According to GGA-PBEsol, In8P3Sb5 in Cm (Cm order with 42% unlike pairs) has an energy relative to the Cm order with 54% unlike pairs of 4.731 meV/atom.